DFT results

We ran r2SCAN+D3(BJ) on a neutral O-site vacancy (V_O) (site 1 of 4) in O₂I (P2₁/c) (24-site supercell, μ_O at the O-rich limit) and found that its defect formation energy is 1.51 eV.

We ran TM on a neutral Ti-site vacancy (V_Ti) in TiIrGe (P6̄2c) (36-atom cell, μ_i = μ_i(pure element)) (remark: doubtful: it includes the strain energy of another functional's geometry) and found that its defect formation energy is 3.84 eV.

We ran r2SCAN+SOC on a neutral Te-site vacancy (V_Te) (site 3 of 3) in a sheet of Ta₂Te₃ (30-site supercell, μ_Ta at the Ta-rich limit) (remark: doubtful: it includes the strain energy of another functional's geometry) and found that its defect formation energy is 2.17 eV.

When a neutral Ga vacancy (site 1 of 2) in ScInGaN3 (C2) (36-atom cell, from the pure elements) is calculated with r²SCAN, the defect formation energy is 5.27 eV.